We ran r²SCAN on a Ga atom (bonded to 4 O; 3.43 Å from the defect) at interstitial H (charge -1; as a hydroxyl; nearest metals Zn at 2.2 Å, Zn at 2.4 Å, In at 2.8 Å, Ga at 2.9 Å and Zn at 3.1 Å) in amorphous InGaZnO4 (remark: such values missed their lab check; a learned potential made the glass; metals trap two of the electrons, and in HSE06 such forms are almost never as stable as charge +1; includes a lasting rearrangement of the glass) and found that its gallium-71 quadrupolar coupling C_Q is -13.8 MHz and its asymmetry parameter η of the electric field gradient tensor is 0.35.